Simulation summary

[GGA-PBEsol] RbReCl₆ (R3̄), +1% (101̄0) biaxial strain: calculated bandgap energy = 0.00 eV